Calculated properties

At the r²SCAN level, Tl_Ge or Tl_Si at the Si<sub>0.5</sub>Ge<sub>0.5</sub>/Ge(001) heterointerface (1.55×10¹⁴ cm⁻²) (remark: the alloy is an ordered stand-in) shows a segregation energy relative to bulk germanium of 0.02 eV, a segregation energy from bulk Si<sub>0.5</sub>Ge<sub>0.5</sub> of -0.20 eV and an impurity energy in bulk Si<sub>0.5</sub>Ge<sub>0.5</sub> relative to bulk germanium of 0.22 eV.
According to HSE06+SOC, the interface of Ga<sub>0.875</sub>Al<sub>0.125</sub>N with AlN on a (0001) AlN substrate has an E<sub>c</sub>(AlN) - E<sub>c</sub>(Ga0.875Al0.125N) of 1.274 eV, a calculated band gap E<sub>g</sub> of Ga0.875Al0.125N of 3.584 eV and a calculated band gap E<sub>g</sub> of AlN of 5.636 eV.
According to r²SCAN+rVV10 with HSE06 band edges, the diamond-type C(001)/Os(0001) interface has a Schottky barrier height for electrons of 4.56 eV.
At the r²SCAN+rVV10 level, bilayer CuTe2I (remark: this method failed a lab check: normal stiffness) shows a k<sub>n</sub> of 50.2 GPa/nm.
At the HSE level, Ge→Sb substitution at the TiGe<sub>2</sub>(010)/Ge(001) junction interface (1.24×10¹⁴ cm⁻²) (remark: the contact is strongly strained; the reference site may not be converged; an idealized interface; the same calculation in r2SCAN failed its lab check) shows a segregation energy relative to bulk germanium of -1.15 eV, a segregation energy from bulk TiGe<sub>2</sub> of -0.38 eV and an impurity energy in bulk TiGe<sub>2</sub> relative to bulk germanium of -0.78 eV.
According to r²SCAN, a film of crystalline WZrC<sub>2</sub> on a-Al<sub>2</sub>O<sub>3</sub> (remark: a learned potential made the glass; this method failed its lab check) has a metal gate effective work function of 3.918 eV.
At the r²SCAN with HSE06 band edges level, a film of AlRu on a-HfO<sub>2</sub> (remark: a learned potential made the glass; doubtful) shows a Schottky barrier height for holes of 4.073 eV.
According to r²SCAN+rVV10, KAs(001) with a Ca<sub>2</sub>Si(100) overlayer has a work of separation of 0.66 J/m², a minimum distance across the interface d<sub>min</sub> of 2.96 angstrom and an interfacial dipole shift of 1.35 eV.